Calculated properties

With transition-state theory on r2SCAN+rVV10, we obtain for tris(dimethylamino)(methyl)silane adsorbed on amorphous SiO2 with 4.1 OH/nm² (1.45 nm² cell, gas at 10 Pa) (remark: not checked against measurements; one patch of a glass that a learned potential made; the slab has a lower form) a log10 of the equilibrium fractional coverage by the intact molecule, ignoring reactions (250 °C) of -4.8.

With transition-state theory on optB88-vdW//r2SCAN+rVV10, we obtain for tetrakis(dimethylamido)hafnium adsorbed on a full inhibitor layer of hexafluoroacetylacetone (enol) (bound by Hhfac → C5HO2F6* + ½ H2; 2.0 per nm²), less one molecule per cell, on clean (110) facet of W (1.48 nm² cell, gas at 10 Pa) (remark: not checked against measurements; with estimated vibrations) a log10 of the equilibrium fractional coverage by the intact molecule, ignoring reactions (250 °C) of -4.7.

Calculations on tris(acetylacetonato)ruthenium adsorbed on amorphous Si3N4 film surface with NH2 and NH site densities of 4.3 and 4.3 nm⁻², respectively (2.33 nm² cell, gas at 10 Pa) with transition-state theory on optB88-vdW//r2SCAN+rVV10 (remark: not checked against measurements; one patch of a glass that a learned potential made; the slab has a lower form) yield a log10 of the equilibrium fractional coverage by the intact molecule, ignoring reactions (250 °C) of -4.2.